First-principles data

Within PBE, VReSi4 (space group C2/m) is found to have an electronic density of states near the Fermi level (within about 0.2 eV) of 0.146 states/eV per atom.